Simulation summary

crystal; space group; system; method; remark; work function [eV]
Ti2O3; -; slab cut parallel to the (11-20) plane, thickness ≈ 8 Å, S substituted for the outermost O; DFT-HSE06; -; 4.93
(100)-oriented RhCoP surface; P4/nmm; film thickness 3.5 Å; r2SCAN+rVV10; -; 4.82
(110)-oriented half-Heusler ZrNiBi surface; -; film thickness 4.4 Å; DFT-r2SCAN; -; 4.05
(110)-oriented ZrAg4 surface; I4/m; film thickness 13.9 Å; DFT-HSE06; -; 4.37
(101)-oriented Ag2Cu5 surface; I4/mmm; film thickness 8.2 Å; HSE12s; doubtful: the k-mesh, or the interpolation on it, may be too coarse; 4.15
Ta5Pd; Cmmm; (100) surface, 6.9 Å film; DFT-r2SCAN; -; 4.63
(100)-oriented Sc2Zn2Sn surface; P4/mbm; film thickness 6.8 Å; DFT-HSE06; -; 3.46
WRu2Al; P4/mmm; (110) surface, 8.4 Å film; OFR2; -; 4.80